bare α-Al2O3 (0001) substrate, surface Al atom (bonded to 3 O, and to N of the adsorbate; 0.4 Å above the adsorbate-free surface's top heavy atom) beside intact adsorbed SiH2(NEt2)2, coverage 0.73 per nm²; PBEsol ΔSCF on r2SCAN+rVV10 geometries (remark: its lab check passed, but had no case like this; partly dissociated, with a bond stretched by over 18%; its calibration, in a metal, may not carry over); Al 2p3/2 XPS binding energy referred to the vacuum level of the surface before adsorption and calibrated to a single measured peak 78.22 eV
WFCl2⁻ formation by electron attachment to gas-phase WF2Cl2 with loss of a neutral fluorine atom; r2SCAN-D4//ωB97X-D3(BJ) (remark: not checked against measurements; a ground state's spin is unsure); thermochemical threshold Eth(0 K) 3.74 eV
strontium-substituted tetragonal HfO2 (P42/nmc) with a cation doping level of 6.25%, a compensating vacancy concentration of 3.12% of O sites and sequential dopant filling of adjacent cation layers parallel to (010) of the ferroelectric phase, stress-free, Hf30Sr2O62 cell; r2SCAN+rVV10 (remark: the tetragonal cell is distorted, and is tetragonal only on average); ρ 10.152 g cm⁻³; effective polar phonon frequency 248 cm^-1
normal In-O bond near the amorphous SiO2/amorphous InGaZnO4 interface (model 2), 0.2 Å into the amorphous SiO2 from interface 2, total charge 0, reaction: In-O + H2O → In-OH + H-O; RPBE (remark: one path at one site in one model; the bonds that change differ from those named; not checked against measurements); Ea,rev 0.37 eV
TiSi2O6 in the amorphous state, reaction Ti-O + H2O → Ti-OH + H-O of one molecule with one Ti-O bond, at one 1.79 Å bond picked as typical, with the attacked Ti bonded to 4 O, and the leaving O to 1 Si and 1 Ti at an angle of 165° to the bond; r2SCAN+rVV10 (remark: this method missed its lab check on reaction energies; a learned potential made the glass; other bonds change too; the search is unsure in glasses with a metal; the attacked bond doesn't fully break; counted from a lower form of the glass); product-state energy with the free molecule plus empty glass as the zero of energy (negative = more stable) -0.01 eV
reaction of HF with Si(OH)3(OSiH3) in water to give H2O and SiF(OH)2(OSiH3), undissociated molecules at 1 mol/L in pure water, no explicit solvent; PBE0-D3(BJ)/SMD//B3LYP-D4 (remark: checked against only a few measurements; the continuum hydrates HF too weakly); Gibbs free energy of reaction at 25 °C -31.6 kJ mol⁻¹
gaseous CF2CHCF2; ωB97M-V//ωB97X-D3(BJ) (remark: not checked against measurements); IE_ad 7.36 eV
gas-phase reaction Ga(NMe2)3 → GaH(NMe2)2 + MeN=CH2; CCSD(T)//PBE0-D3(BJ) (remark: not checked against measurements); enthalpy of activation at 298 K (one step) 190.1 kJ mol⁻¹
(0001) surface of β-Si3N4 bearing 6.0 NH2 and 6.0 NH per square nanometer, band of the rock of NH2 bonded to Si (2 modes per cell) at the reacting site before the step N-H* + SiMe2(NMe2)2 → N-SiMe(NMe2)2* + CH4, 1.5 nm² cell; rev-vdW-DF2 (remark: not checked against measurements; less sure, as it couples to atoms that were held); IR intensity per cell with the field normal to the surface 3.7 km/mol
a free-standing (011) film of 8 cation layers cut from monoclinic (P21/c) HfO2, with 5 H2O taken up on each face per 37 Å² cell; r2SCAN on r2SCAN+rVV10 geometries (remark: not checked against measurements; some molecules are loosely bound and turn easily; sensitive to the arrangement of H); magnitude of the vacuum-level offset between the two faces 0.02 eV
monoclinic AlCu (C2/m, No. 12), Al_Cu–Cu_i defect pair, lowest such form found, cell with β = 125°; RPBE + dilute-defect thermodynamics with r2SCAN vibrations (remark: not checked against measurements); lg cd at thermal equilibrium, 400 °C, stoichiometric material, cd per lattice site -5.3; lg cd at thermal equilibrium, 400 °C, +0.2 at.% Al off stoichiometry, cd per lattice site -5.0; lg cd at thermal equilibrium, 400 °C, +0.2 at.% Cu off stoichiometry, cd per lattice site -5.6
aq. reaction forming Hf(OH)3(NH2) plus HfCl(OH)3 from HCl plus Hf(OH)3(NHHf(OH)3), undissociated molecules at 1 mol/L in pure water, no explicit solvent; ωB97M-V/C-PCM//B3LYP-D4 (remark: checked against only a few measurements); Gibbs free energy of reaction at 25 °C -80.9 kJ mol⁻¹
one O2 molecule on free-standing monolayer 1H-WS2 with two S vacancies, one in each face and as close as they can be; r2SCAN+rVV10 (remark: r2SCAN+rVV10 missed its lab check on the few such cases measured; one such state, which may not be the lowest); energy relative to the free gas (dissociated and chemisorbed) -8.99 eV
surface-fluorinated β-Ga2O3(010), 11.6 F nm⁻², reaction Ga* + F* + Ga(NMe2)3(g) → Ga(NMe2)* + GaF(NMe2)2(g) at a top Ga atom (originally bonded to 3 F and 2 O), 1.37 nm² cell; ωB97M-V//r2SCAN+rVV10 (remark: not checked against measurements; the surface is metastable, as it has a lower form); ligand uptake energy (negative = exothermic) -1.24 eV
second transition state in the aqueous cleavage of the Si-H bond of Si(SiH3)2(OH)-H (a cluster model of silicon) by water, 3 further explicit waters, in pure water, associative path; at this point: Si-H breaks and H transfer; ωB97M-V/SMD//B3LYP-D4; Wiberg index of the scissile Si–H bond to the leaving group 0.41; intrinsic atomic orbital partial charge on the central silicon atom 0.95 e; IAO charge on the leaving H -0.33 e
reaction Co(Cp)* + H* → Co* + CpH* on Co(0001); harmonic transition-state theory on r2SCAN+rVV10//rev-vdW-DF2 (remark: the same calculation in rev-vdW-DF2 missed its lab check on barriers; only an estimate, as no saddle converged); 200 °C forward rate constant per site at unit coverages, log10(k/s⁻¹) -2.5; 300 °C forward rate constant per site at unit coverages, log10(k/s⁻¹) 0.0; 400 °C forward rate constant per site at unit coverages, log10(k/s⁻¹) 1.8; base-10 logarithm of the per-site reverse rate constant in s⁻¹ at 300 °C and unit coverages 7.3
gaseous [AlH2(OEt)]2; PBE0-D3(BJ); dipole moment μ 0.07 D; ε_HOMO -7.54 eV; computed frontier orbital energy gap 7.13 eV; ZPE 450.8 kJ mol⁻¹; standard-state entropy at 298 K 459 J/(mol K); harmonic wavenumber of the strongest infrared band 1900 cm^-1
gas-phase reaction SnHBr3 → SnHBr2 + Br; a collision-limit estimate on r2SCAN-D4//PBE0-D3(BJ) (remark: not checked against measurements); upper-bound log10 k(p→∞) at 200 °C, with k in s⁻¹ -15.8; upper-bound log10 k(p→∞) at 300 °C, with k in s⁻¹ -10.0; upper-bound log10 k(p→∞) at 400 °C, with k in s⁻¹ -5.9
clean TiN (100) facet, reaction Ru(dmbd)(CO)3 → Ru(dmbd)(CO)2* + CO* (Ru(dmbd)(CO)3 = tricarbonyl(2,3-dimethylbutadiene)ruthenium) at a full inhibitor layer of ethanol (bound by EtOH → C2H5O* + ½ H2; 6.7 per nm²), less one molecule per cell,, 1.78 nm² cell, gas at 10 Pa; transition-state theory on rev-vdW-DF2//r2SCAN+rVV10 (remark: not checked against measurements; its electronic state is in doubt; the product can fall back, so it assumes a further step that takes 1 s; with estimated vibrations); log10 of net reaction events per site per second at 150 °C, disregarding competing reactions -22.6; log10 of net reaction events per site per second at 250 °C, disregarding competing reactions -21.1; log10 of net reaction events per site per second at 350 °C, disregarding competing reactions -20.3
perovskite modification of PbTiO3, (001) film at -1% biaxial strain, space group Cm; DFT (PBEsol) (remark: not checked against measurements; functionals give different space groups); total-energy difference (strained minus stress-free cell) 28.0 meV per formula unit; ⟨σ∥⟩ (tension positive) 0.9 GPa
amorphous indium gallium zinc oxide with an atomic ratio of In:Ga:Zn = 5:1:6, O atom (bonded to 1 In and 3 Zn; 3.00 Å from the defect) at an O vacancy holding one H (charge -1; as H on metal; the missing O was bonded to 1 In, 1 Ga and 1 Zn; nearest metals Ga at 1.8 Å, Zn at 2.1 Å, In at 2.7 Å, In at 3.0 Å and Zn at 3.0 Å); HSE06 on r2SCAN geometries (remark: such values missed their lab check; a learned potential made the glass; it may ionize in a larger cell; metals trap two of the electrons, and in HSE06 such forms are almost never as stable as charge +1; includes a lasting rearrangement of the glass); C_Q(¹⁷O) 1.62 MHz
perovskite SrTiO3 with 1 Mg for Ti and 1 O vacancy in 4 formula units, lowest arrangement found, stress-free, space group Pm, pseudocubic axes a ≤ b ≤ c, single domain at 0 K and fixed strain; r2SCAN+rVV10 with PBEsol's Born charges and ε∞ (remark: this method missed its lab check; a very soft mode makes the permittivity uncertain along one axis; the cell is polar, so this may be a frozen ferroelectric's response; omits the quantum motion that keeps real SrTiO3 non-polar); directionally averaged static relative permittivity εr 146; static dielectric constant along a 91.7; total (electronic + ionic) dielectric constant along b 66.3; εc(0) 280
the reaction Ru(C6H6)(chd)* → Ru(cyclo[CH2CHCHCHCHCH])(C6H6)* + H* on Ru(0001), chd: 1,3-cyclohexadiene; harmonic transition-state theory on RPBE//rev-vdW-DF2; base-10 logarithm of the per-site reverse rate constant in s⁻¹ at 300 °C and unit coverages -4.0; log10 of the reactive sticking coefficient at 300 °C -14.0
octafluorocyclobutane adsorbed on bare NiSi(010), in the setting Pnma, whose b is the shortest axis, coverage 0.89 per nm², intact; rev-vdW-DF2 (remark: not checked against measurements; the thin slab distorts; the surface is metastable, as it has a lower form; at best metastable, as a reacted form is lower in r2SCAN+rVV10); E_slab+ads − E_slab − E_ads,free -0.27 eV